Computed values

Calculations on a neutral vacant iron site (next to 4 Fe and 4 Si) in triiron silicide in P4/mmm (32-site supercell) with DFT-PBEsol yield an average DOS within approximately ±0.4 eV of the Fermi level of 0.856 states/eV per atom, a degree of spin polarisation around EF of 14.40 %, a net μ_spin per cell of 29.62 μ_B and a maximum site-projected spin moment of 2.381 μ_B. Calculations on Ga3InPSb3 in R3m with DFT-PBEsol yield an average DOS within approximately ±0.4 eV of the Fermi level of 0.056 states/eV per atom.